DFT results

- wurtzite GaN (space group P6₃mc), complex formed by a substitutional Mg impurity at the Ga site and a substitutional Zn impurity at the Ga site, charge 0, spin 1, about Cs symmetry, nucleus: Ga with 4 N at 1.92 to 1.95 Å, 1.92 Å from the atom with the most spin, mean of 2 alike: DD-PBE0 on HSE06 geometries (remark: probably depends on the cell's size; the isotropic part lacks core polarization) isotropic ⁶⁹Ga hyperfine coupling a -49.5 MHz, axial ⁶⁹Ga hyperfine coupling b (A∥ = a + 2b) -0.48 MHz
- monoclinic Ga₂O₃, complex formed by a substitutional Li impurity at the Ga site and a substitutional Zr impurity at the Ga site, charge +1, spin 1, on the Ga site with 4 O at a mean 1.84 Å and the Ga site with 6 O at a mean 2.00 Å, about C1 symmetry, nucleus: Ga with 4 O at 1.81 to 1.89 Å, 3.54 Å from the atom with the most spin: r2SCAN on HSE06 geometries (remark: the isotropic part lacks core polarization; in a test radical the isotropic part was over 25% off the all-electron value) isotropic ⁶⁹Ga hyperfine coupling a -41.2 MHz, axial ⁶⁹Ga hyperfine coupling b (A∥ = a + 2b) 0.72 MHz
- zinc-blende GaAs (space group F-43m), Mg on Ga's site next to a vacancy of As, charge +1, spin 1/2, about C3v symmetry, nucleus: Ga with 4 As at 2.47 to 2.49 Å, 3.82 Å from the atom with the most spin, mean of 3 alike: PBEsol on HSE06 geometries (remark: this charge is never the stable one; not fully relaxed; the isotropic part lacks core polarization) isotropic ⁶⁹Ga hyperfine coupling a 12.4 MHz, axial ⁶⁹Ga hyperfine coupling b (A∥ = a + 2b) 1.39 MHz
- zinc-blende GaP, substitutional Ge impurity at the P site, charge 0, spin 1/2, about C1 symmetry, nucleus: Ga with 3 P at 2.36 to 2.37 Å and 1 Ge at 2.38 Å, 2.38 Å from the atom with the most spin: r2SCAN on HSE06 geometries (remark: sensitive to the k-mesh; the isotropic part lacks core polarization; in a test radical the isotropic part was over 25% off the all-electron value) isotropic ⁶⁹Ga hyperfine coupling a -33.7 MHz, axial ⁶⁹Ga hyperfine coupling b (A∥ = a + 2b) -0.92 MHz